First-principles data

With r²SCAN+rVV10, we obtain for one H2O molecule in low-k organosilicate glass (SiCOH) with a 1:3 CH3:Si ratio (Si30C10O55H30 supercell) (transition state with closest guest–host pair H···O at 1.91 Å, in one cell's bottleneck centred 1.86 Å from the nearest atom of the glass without the guest) (remark: the glass is a bond-switching model) a harmonic wavenumber of the guest with the glass held still (highest mode) of 3830 cm-1, a harmonic wavenumber of the guest with the glass held still (2nd highest mode) of 3730 cm-1, a harmonic wavenumber of the guest with the glass held still (3rd highest mode) of 1650 cm-1, a harmonic wavenumber of the guest with the glass held still (4th highest mode) of 470 cm-1, a harmonic wavenumber of the guest with the glass held still (5th highest mode) of 280 cm-1 and a harmonic wavenumber of the guest with the glass held still (6th highest mode) of 230 cm-1.